Computed values

DFT (PBEsol) gives Ca<sub>3</sub>MgO<sub>4</sub> (Pm-3m, No. 221) (remark: doubtful: the cell and its end members may not have kept one structure) a ΔE<sub>mix</sub> vs. Fm-3m CaO and Fm-3m MgO of 101.9 meV/atom.